Computed values

## Au3NbTe4 in P-43m, temperature: 900, carriers: electrons, doping: 19
r²SCAN results
ratio of the maximum n-type power factor along the best axis to the worst-axis power factor at the same carrier concentration (AMSET, 900 K): 1.0
peak n-type ZT at 900 K with an assumed lattice thermal conductivity: 1.36
electron deformation potential: 0.9 eV
optical dielectric constant (AMSET input): 10.2